At the HSE level, ScInGeAl [P-1] shows a theoretical bandgap of 0.0 eV. According to GGA-PBEsol, Mn3HgS2Te2 [P3m1] (remark: not the ground state) has a heat of formation of -0.1 eV per atom. According to GGA-PBEsol, K2HOCl [P21/m] (+1% uniaxial strain along [001]) has a lowest zone-centre optic mode frequency (negative when imaginary) of 57.05 1/cm, a direction-averaged optical dielectric constant of 2.426 and a long-wavelength refractive index n_∞ averaged over polarisation directions of 1.557. According to SG4, K3SeO4H [P-43m] has a volume per atom of 20 Å^3/atom.